Simulation summary

A neutral vacant nickel site (Va_Ni) (site 4 of 7) in V₂Ni₁₃ in #2 (in the nickel-rich limit, using a cell of 30 atoms) was studied in r2SCAN, where its energy of formation equals 1.59 eV.
A neutral magnesium-on-indium antisite defect (MgIn) in MgInCl₃ in #221 (40-atom cell, μ_i = μ_i(pure element)) was studied in r2SCAN (remark: doubtful: the cell's symmetry or starting geometry may have kept it from a lower structure), where its energy of formation equals 0.87 eV.